Calculated properties

## 4H-SiC, defect pair of beryllium substituting for silicon and chlorine substituting for carbon, 4H polytype, charge -1, on the Si site with 4 C at 1.88 to 1.89 Å and the C site with 4 Si at 1.88 to 1.90 Å
DFT-r2SCAN results
average net Bader charge of 3 carbon atoms at a distance of 2.3 Å from the defect centre: -2.77 e
average net Bader charge of 2 silicon atoms at a distance of 2.8 Å from the defect centre: 2.72 e
average net Bader charge of 5 silicon atoms at a distance of 3.1 Å from the defect centre: 2.74 e
QTAIM charge of a single Si atom 3.2 Å away from the defect centre: 1.90 e
average net Bader charge of 3 silicon atoms at a distance of 3.7 Å from the defect centre: 2.74 e

## amorphous SiO2 with 2.1 OSiMe3 and 2.1 OH per nm², surface C atom (bonded to 3 H, and to C of the adsorbate; 1.0 Å above the adsorbate-free surface's top heavy atom) beside reacted EtCOOH (turned into C4H9O2 (with CH3 from the slab, on Si)), coverage 0.69 per nm²
r2SCAN on r2SCAN+rVV10 geometries results
remark: one small patch, and a learned potential made the glass; the surface is metastable, as it has a lower form; other products may be lower
ground-state partial charge on C from Bader analysis: 0.02 e
C Bader charge (core-hole state, incl. hole charge): -1.14 e

## clean GaN(10$\bar{1}$0) slab, C atom (in C3H7O; bonded to 3 H and C; C-C 1.53 Å) of reacted iPrOH (split into C3H7O (on Ga) and H (on N)), coverage 1.01 per nm²
r2SCAN on r2SCAN+rVV10 geometries results
remark: other products may be lower
ground-state partial charge on C from Bader analysis: -0.03 e
C Bader charge (core-hole state, incl. hole charge): -1.11 e
Bader electrons gained by the adsorbate upon core-hole creation (overestimates the charge transfer): 0.15

## (0001) face of beta-Si$_{3}$N$_{4}$ with surface densities of 6.0 nm⁻² F and 6.0 nm⁻² NH, C atom (bonded to 3 H and Al; one of 3 alike) of intact adsorbed AlMe3, coverage 0.67 per nm²
r2SCAN on r2SCAN+rVV10 geometries results
remark: at best metastable, as a reacted form is lower
ground-state partial charge on C from Bader analysis: -0.74 e
C Bader charge (core-hole state, incl. hole charge): -1.35 e
Bader electrons gained by the adsorbate upon core-hole creation (overestimates the charge transfer): 0.05